First-principles data

## tetragonal zircon VBiO4, As_V, 1 in 6
DD-PBE0 results
computed largest energy gap near the Fermi level: 4.050 eV
computed electronic gap between occupied and empty levels: 4.050 eV